Simulation summary

According to r2SCAN+rVV10, the reaction SiH2(g) + H* → SiH3* (insertion in a surface bond) at a surface Ga atom on H-terminated GaN(0001) (three-quarters of the surface atoms H-terminated, A = 1.05 nm² per cell) has a Bader charge of the reacting Ga atom at the transition state of 1.56 e, a Bader charge of the reacting H atom at the transition state of -0.66 e and a Bader charge of the reacting Si atom at the transition state of 1.44 e.

At the r2SCAN+rVV10 level, the ligand transfer O* + NbF5 → O-NbF4* + F*, which hands F to a top Ga atom (originally bonded to 3 O) on clean β-Ga2O3(010) surface (periodic surface cell, 1.37 nm² in area) (remark: the saddle may be that of another motion; the surface is metastable, as it has a lower form) shows a Bader charge of the reacting Ga atom at the transition state of 2.00 e, a Bader charge of the reacting O atom at the transition state of -1.24 e, a Bader charge of the reacting Nb atom at the transition state of 3.01 e and a Bader charge of the reacting F atom at the transition state of -0.74 e.